Simulation summary

The band of the scissor of NH2 bonded to Si (one mode per cell) at the reacting site after the step N-H* + SiMe3Cl → N-SiMe2Cl* + CH4 on β-Si₃N₄(0001) with NH₂ and NH coverages of 6.0 and 6.0 nm⁻² (1.5 nm² cell) was studied in r2SCAN+rVV10 (remark: such values missed their lab check in r2SCAN+rVV10; the product may have lower forms), where its harmonic wavenumber equals 1539 cm-1 and its harmonic wavenumber with D in place of H equals 1145 cm-1. Within r2SCAN+rVV10, the band of the bend of GeH bonded to Ge and Si (the lower in wavenumber of 2 such; one mode per cell) at the reacting site after the step GeH3* → GeH* + H2(g) (at the two atoms of one dimer (Ge-GeH3 and Ge-H)) on Si(001)-(2×1) slab with the remaining surface sites passivated by hydrogen (2.4 nm² cell) (remark: the product may have lower forms) is found to have a harmonic wavenumber of 484 cm-1 and a harmonic wavenumber with D in place of H of 340 cm-1. Within ωB97X-D3(BJ), gaseous ScCl2Br (name: bromodichloroscandium) is found to have a harmonic wavenumber (mode 1 of 6 in ascending order) of 68 cm-1, a harmonic wavenumber (mode 2 of 6 in ascending order) of 79 cm-1, a harmonic wavenumber (mode 3 of 6 in ascending order) of 88 cm-1, a harmonic wavenumber (mode 4 of 6 in ascending order) of 299 cm-1, a harmonic wavenumber (mode 5 of 6 in ascending order) of 454 cm-1 and a harmonic wavenumber (mode 6 of 6 in ascending order) of 493 cm-1. Within PBEsol, the band of the bend of OH bonded to two Hf (mixed with the bend of CH bonded to two C; the higher in wavenumber of 2 such; one mode per cell) at the reacting site after the step OH* + aniline → NHPh* + H2O on hydroxylated monoclinic HfO₂(1̄11) with terminal and bridging OH densities of 2.3 and 2.3 nm⁻² respectively (1.3 nm² cell) (remark: such values missed their lab check in r2SCAN+rVV10; the product may have lower forms) is found to have a harmonic wavenumber of 924 cm-1. A H interstitial defect paired with a H interstitial defect (Hᵢ–Hᵢ) in zinc-blende SiGe (an ordered alloy, charge 0, C2v symmetry, local vibrational mode: the highest of 4, mainly a stretch of H-H) was studied in r²SCAN, where its harmonic wavenumber equals 3895 cm-1, its harmonic wavenumber (64-site cell, one k-point) equals 3872 cm-1 and its harmonic wavenumber (D in place of H at both of the defect's H) equals 2756 cm-1. Within r2SCAN+rVV10, the band of the skeletal bend at CH bonded to two C (the 2nd highest in wavenumber of 3 such; one mode per cell) at the reacting site after the step O-H* + SiPh(OMe)3 → O-SiPh(OMe)2* + MeOH on a-SiO₂ with 4.1 surface OH sites per nm² (1.5 nm² cell) (remark: such values missed their lab check in r2SCAN+rVV10; one small patch, and a learned potential made the glass; the product may have lower forms) is found to have a harmonic wavenumber of 627 cm-1 and a harmonic wavenumber with D in place of H of 602 cm-1. Within r²SCAN, substitutional B on the Ga site paired with a H interstitial defect (B_Ga–Hᵢ) in wurtzite GaN in P6₃mc (charge +1, Cs symmetry, local vibrational mode: the 12th highest of 13, in a phonon gap) (remark: its lab check passed, but had no case like this) is found to have a harmonic wavenumber of 412 cm-1 and a harmonic wavenumber (¹⁰B in place of ¹¹B at the defect's B) of 416 cm-1. The band of the bend of OH bonded to two Ga (the 6th highest in wavenumber of 6 such; 2 modes per cell) on Ga₂O₃(010) (β phase, hydroxylated, terminal OH 5.8/nm², bridging OH 5.8/nm²) (1.4 nm² cell) was studied in r2SCAN+rVV10 (remark: such values missed their lab check in r2SCAN+rVV10; noisy force constants), where its harmonic wavenumber (intensity-weighted mean) equals 635 cm-1. Within r²SCAN, a N interstitial defect paired with an O interstitial defect (Nᵢ–Oᵢ) in 4H-SiC in P6₃mc (4H polytype, charge +1, Cs symmetry, local vibrational mode: the 4th highest of 5 found about its light atoms) (remark: may lie within the host's longitudinal optical band) is found to have a harmonic wavenumber of 974 cm-1 and a harmonic wavenumber (¹⁵N in place of ¹⁴N at the defect's N) of 972 cm-1. Within PBEsol, the band of the O-H stretch of weakly hydrogen-bonded OH bonded to three La (one mode per cell) on hydroxylated hexagonal La₂O₃(0001) with 10.0 × 10¹⁴ OH per cm² (1.2 nm² cell) (remark: such values missed their lab check in r2SCAN+rVV10; one of several forms of this termination) is found to have a harmonic wavenumber of 3501 cm-1. Within PBEsol, the band of the antisymmetric Si-H stretch of SiH3 bonded to Ge (4 modes per cell) at the reacting site after the step Si2H6(g) → SiH3* + SiH3* (at the two atoms of one dimer (bare Ge and bare Ge)) on otherwise H-covered Ge(001)-2×1 (2.6 nm² cell) (remark: the product may have lower forms) is found to have a harmonic wavenumber (intensity-weighted mean) of 2146 cm-1. The band of the antisymmetric deformation of CH3 bonded to C (mixed with the antisymmetric deformation of CH3 bonded to O; 4 modes per cell) at the reacting site after the step O-H* + Hf(MeCp)2Me(OMe) → O-Hf(MeCp)2(OMe)* + CH4 on hydroxylated alpha-Al₂O₃ (0001) carrying 15.3 × 10¹⁴ bridging OH/cm² (1.4 nm² cell) was studied in rev-vdW-DF2 (remark: such values missed their lab check in r2SCAN+rVV10; the product may have lower forms), where its harmonic wavenumber (intensity-weighted mean) equals 1438 cm-1. gaseous IrCl(OH)⁻ (triplet, anion of: chloro(hydroxo)iridium) was studied in ωB97X-D3(BJ), where its harmonic wavenumber (mode 1 of 6 in ascending order) equals 114 cm-1, its harmonic wavenumber (mode 2 of 6 in ascending order) equals 127 cm-1, its harmonic wavenumber (mode 3 of 6 in ascending order) equals 330 cm-1, its harmonic wavenumber (mode 4 of 6 in ascending order) equals 570 cm-1, its harmonic wavenumber (mode 5 of 6 in ascending order) equals 729 cm-1 and its harmonic wavenumber (mode 6 of 6 in ascending order) equals 3832 cm-1. Within r²SCAN, a substitutional N impurity paired with a H interstitial defect (N_C–Hᵢ) in diamond (C) (charge 0, C3v symmetry, local vibrational mode: the highest of 2, mainly a stretch of C-H) is found to have a harmonic wavenumber of 3359 cm-1, a harmonic wavenumber (D in place of the defect's H) of 2450 cm-1 and a harmonic wavenumber (¹³C in place of ¹²C at a C 1.04 Å from the defect's H) of 3352 cm-1. Within r2SCAN+rVV10, the band of the antisymmetric deformation of SiH3 bonded to Si (2 modes per cell) at the reacting site after the step SiH4(g) → SiH3* + H* (at the two atoms of one dimer (bare Si and bare Si)) on clean Si0.25Ge0.75(001)-2×1 (2.5 nm² cell) (remark: the product may have lower forms) is found to have a harmonic wavenumber (intensity-weighted mean) of 934 cm-1 and a harmonic wavenumber with D in place of H of 669 cm-1.